Simulation summary

Task: estimate the MACE-MPA-0 (machine-learned potential) result for Mg4Sc5Ni [P4/mmm].
Answer: elastic stiffness constant C44 45.77 GPa, isotropic Poisson ratio (VRH) 0.292, longitudinal acoustic velocity (polycrystalline average) 5.482 km s⁻¹, polycrystalline transverse sound velocity 2.971 km s⁻¹ and θ_D from the mean sound velocity 351.4 K

Task: estimate the PET-OMat-S (machine-learned potential) result for Al3As2Sb [P-3m1].
Answer: elastic stiffness constant C44 29.87 GPa, isotropic Poisson ratio (VRH) 0.293, longitudinal acoustic velocity (polycrystalline average) 4.905 km s⁻¹, polycrystalline transverse sound velocity 2.654 km s⁻¹ and θ_D from the mean sound velocity 322.6 K